4H-silicon carbide (P63mc, #186), C vacancy defect neighboring a Si antisite on the C site, 4H polytype, charge -1, spin 1/2, on the quasi-cubic site of C and the quasi-cubic site of C, about C1 symmetry, nucleus: Si with 3 C at 1.90 to 1.96 Å, 2.89 Å from the atom with the most spin by HSE06 (remark: the isotropic part lacks core polarization) -> weakest principal silicon-29 hyperfine coupling -276 MHz, ²⁹Si A-tensor principal component of second-largest magnitude -284 MHz, ²⁹Si HF tensor principal value Aii (largest in magnitude) -346 MHz
beta-Si3N4 (P63/m), Si on N's site next to a vacancy of N, charge -3, spin 1/2, on the N site with 3 Si at a mean 1.74 Å and the N site with 3 Si at a mean 1.74 Å, about C1 symmetry, nucleus: Si with 3 N at 1.85 to 1.90 Å and 1 Si at 2.34 Å, with the most spin by HSE06 (remark: the isotropic part lacks core polarization) -> weakest principal silicon-29 hyperfine coupling -312 MHz, ²⁹Si A-tensor principal component of second-largest magnitude -321 MHz, ²⁹Si HF tensor principal value Aii (largest in magnitude) -369 MHz
diamond cubic Si (Fd-3m), B on Si's site next to interstitial Si, charge 0, spin 1/2, about Cs symmetry, nucleus: Si with 4 Si at 2.34 to 2.35 Å, 3.48 Å from the atom with the most spin, mean of 2 alike by HSE06 (remark: this charge is never the stable one; the isotropic part lacks core polarization) -> weakest principal silicon-29 hyperfine coupling -23.3 MHz, ²⁹Si A-tensor principal component of second-largest magnitude -24.7 MHz, ²⁹Si HF tensor principal value Aii (largest in magnitude) -34.0 MHz
alpha-quartz silica, P substituting for Si neighboring C substituting for O, charge +1, spin 1, about C1 symmetry, nucleus: Si with 3 O at 1.60 to 1.61 Å and 1 C at 1.82 Å, 1.82 Å from the atom with the most spin by HSE06 (remark: the isotropic part lacks core polarization) -> weakest principal silicon-29 hyperfine coupling 27.3 MHz, ²⁹Si A-tensor principal component of second-largest magnitude 29.4 MHz, ²⁹Si HF tensor principal value Aii (largest in magnitude) 32.4 MHz